First-principles data

InZr$_2$Mg [P4/mmm, No. 123], gallium incorporated on the indium sublattice, 1 in 8; r2SCAN; lattice constant a 4.414 Å; lattice parameter c 4.435 Å; mean dopant-site bond length (CN = 12) 3.080 Å; relative variation of the volume per atom -1.060 %
Ni$_{12}$Y [I4/mmm, No. 139]; r2SCAN; lattice constant a 8.139 Å; lattice parameter c 4.644 Å
Ba5Ag [P4/mmm]; r2SCAN; lattice constant a 4.236 Å; lattice parameter c 18.29 Å
Ag$_3$PSe$_4$ [Pmn2$_1$, No. 31], antimony incorporated on the selenium sublattice (site 1 of 3), 1 in 16; r2SCAN; lattice constant a 7.862 Å; unit-cell parameter b 7.440 Å; lattice parameter c 6.704 Å; average distance from the dopant atom to the nearest neighboring atom 2.537 Å; relative variation of the volume per atom 0.548 %